First-principles data

| formula | space group | method | result |
|---|---|---|---|
| Cu₆GeMoS₈ | P6₃mc | r²SCAN | mean Bader basin volume V_Bader of Cu 13.4 Å^3; mean Bader basin volume V_Bader of Ge 13.3 Å^3; mean Bader basin volume V_Bader of Mo 13.0 Å^3; mean Bader basin volume V_Bader of S 24.3 Å^3 |
| GaAuTe₂ | P1 | r2SCAN+rVV10 | mean Bader basin volume V_Bader of Au 27.4 Å^3; mean Bader basin volume V_Bader of Ga 17.1 Å^3; mean Bader basin volume V_Bader of Te 38.2 Å^3 |
| In₇CuBa₂ | P4̄m2 | r²SCAN | mean Bader basin volume V_Bader of Ba 29.5 Å^3; mean Bader basin volume V_Bader of Cu 22.2 Å^3; mean Bader basin volume V_Bader of In 29.2 Å^3 |
| OsLi₂Br₆ | P3̄1m | r2SCAN+rVV10 | mean Bader basin volume V_Bader of Li 3.7 Å^3; mean Bader basin volume V_Bader of Os 15.4 Å^3; mean Bader basin volume V_Bader of Br 33.8 Å^3 |